gold, +2% biaxial strain in the (001) plane, other dimensions held by PET-OMat-S (machine-learned potential) => E_strained − E_unstrained 10.88 meV atom⁻¹, average in-plane stress (σ_xx + σ_yy)/2 (tensile > 0) 4.543 GPa
cubic strontium difluoride (No. 225), +0.75% biaxial strain in the (110) plane by PET-OMAD-S (machine-learned potential) => E_strained − E_unstrained 0.717 meV atom⁻¹, average in-plane stress (σ_xx + σ_yy)/2 (tensile > 0) 0.943 GPa